First-principles data

trigonal Ca₂MgS₃ (P-3m1); r2SCAN meta-GGA; magnetization M: 0.0 μB per atom
Nb10V14GaSn7H2 (Pmmm); r2SCAN meta-GGA; magnetization M: 0.0 μB per atom
TaRh6Sb (P4/mmm); r2SCAN meta-GGA; magnetization M: 0.0 μB per atom
SrMo6Se6 (P-3); r2SCAN+rVV10; magnetization M: 0.0 μB per atom
trigonal Al₃Co₂Mn (P-3m1); r2SCAN meta-GGA; magnetization M: 0.8 μB per atom
Ca3Sc (P312); r2SCAN meta-GGA; magnetization M: 0.0 μB per atom
triclinic BaGa₂GeTe₅ (P-1); r2SCAN meta-GGA; magnetization M: 0.0 μB per atom
hexagonal BFe₉ (P6₃/mmc); r2SCAN meta-GGA; magnetization M: 2.2 μB per atom
SrLaMo (Pbcm); r2SCAN meta-GGA; magnetization M: 0.1 μB per atom
Sr2Y2O5 (P-3m1); r2SCAN meta-GGA; magnetization M: 0.0 μB per atom
tetragonal AlBaHf (P4/nmm); r2SCAN meta-GGA; magnetization M: 0.0 μB per atom
orthorhombic AuF₃Zn (Pmma); r2SCAN meta-GGA; magnetization M: 0.0 μB per atom
orthorhombic Cu₂Ho₂O₅ (Pna2₁); r2SCAN meta-GGA (remark: 4f moments left out); magnetization M: 0.0 μB per atom
monoclinic Ga₃LaO₃ (P2₁); r2SCAN meta-GGA; magnetization M: 0.0 μB per atom
monoclinic CoS₆Zr₃ (Cm); r2SCAN meta-GGA (remark: the magnetic order is undecided); magnetization M: 0.1 μB per atom
Ni4Pd4Ag (I4/mmm); r2SCAN meta-GGA (remark: the magnetic order is undecided); magnetization M: 0.4 μB per atom
tetragonal Ba₂Ru₂Sb₄Zn (I4mm); r2SCAN meta-GGA; magnetization M: 0.0 μB per atom
monoclinic AuLi₂O₄Si (C2/c); r2SCAN meta-GGA; magnetization M: 0.0 μB per atom
MnFeSi5 (Amm2); r2SCAN meta-GGA; magnetization M: 0.0 μB per atom
monoclinic P₂ScW (P2₁/c); r2SCAN+rVV10; magnetization M: 0.0 μB per atom
monoclinic HfO₆V₄ (C2/m); r2SCAN+U; magnetization M: 0.0 μB per atom
trigonal GaN₅SiTi₂ (P-3m1); r2SCAN meta-GGA; magnetization M: 0.0 μB per atom
CaSc2O4 (P-6); r2SCAN meta-GGA; magnetization M: 0.0 μB per atom
GeSe2S (Pna21); HSEsol; magnetization M: 0.0 μB per atom